Calculated properties

* LaThOF₅ (space group P6̄m2): DFT (r2SCAN) mass density 7.53 g/cm^3, energy above the convex hull of competing phases 20 meV atom⁻¹, cohesive energy of the solid 6.55 eV/atom
* Li3ScF6 (space group C2): DFT (r2SCAN) mass density 2.68 g/cm^3, energy above the convex hull of competing phases 61 meV atom⁻¹, cohesive energy of the solid 4.95 eV/atom
* Mn₂FeF₆ (space group C2/m): r2SCAN+U mass density 4.14 g/cm^3, energy above the convex hull of competing phases 46 meV atom⁻¹
* La₃FeO₅ (space group Pmmm): r2SCAN+U mass density 5.84 g/cm^3, energy above the convex hull of competing phases 234 meV atom⁻¹
* Ca₃GdSb₃ (space group P2₁3): DFT (r2SCAN) mass density 5.08 g/cm^3, energy above the convex hull of competing phases -17 meV atom⁻¹, cohesive energy of the solid 3.83 eV/atom
* Pb4Fe3O8Br (space group P4/mmm): r2SCAN+U mass density 8.25 g/cm^3, energy above the convex hull of competing phases 22 meV atom⁻¹
* KO₃ (potassium ozonide) (space group Cmcm): DFT (r2SCAN) mass density 2.16 g/cm^3, energy above the convex hull of competing phases 47 meV atom⁻¹, cohesive energy of the solid 3.01 eV/atom
* FeH(OH)F₂·H₂O (space group C2/m): r2SCAN+rVV10 mass density 2.73 g/cm^3, energy above the convex hull of competing phases 39 meV atom⁻¹, cohesive energy of the solid 3.89 eV/atom
* NaLi2AsO4 (space group Pmn21): DFT (r2SCAN) mass density 3.21 g/cm^3, energy above the convex hull of competing phases -9 meV atom⁻¹, cohesive energy of the solid 4.33 eV/atom
* ThFe₃Al₂ (space group Cmmm): DFT (r2SCAN) mass density 7.58 g/cm^3, energy above the convex hull of competing phases 27 meV atom⁻¹, cohesive energy of the solid 4.75 eV/atom, density of states at the Fermi level 0.71 per eV per atom
* GdCl₃ (gadolinium trichloride) (space group Cmcm): DFT (r2SCAN) mass density 4.31 g/cm^3, cohesive energy of the solid 4.58 eV/atom [expt.: density = 4.515 g/cm³ (orthorhombic, 298 K, X-ray density)]
* RbAs (space group P2₁2₁2₁): DFT-PBE mass density 3.65 g/cm^3, energy above the convex hull of competing phases -17 meV atom⁻¹, cohesive energy of the solid 2.30 eV/atom
* CrMnB₈ (space group P2/m): DFT (r2SCAN) mass density 4.43 g/cm^3, energy above the convex hull of competing phases 0 meV atom⁻¹, cohesive energy of the solid 5.88 eV/atom, density of states at the Fermi level 0.09 per eV per atom
* GdMg4Pt3 (space group Immm): DFT (r2SCAN) mass density 9.04 g/cm^3, energy above the convex hull of competing phases 62 meV atom⁻¹, cohesive energy of the solid 4.30 eV/atom, density of states at the Fermi level 0.50 per eV per atom
* Li₂C₃Se (space group R32): DFT (r2SCAN) mass density 2.45 g/cm^3, cohesive energy of the solid 5.42 eV/atom, density of states at the Fermi level 0.001 per eV per atom
* LiNi₂CrO₄ (space group P1̄): r2SCAN+U mass density 5.57 g/cm^3, energy above the convex hull of competing phases 38 meV atom⁻¹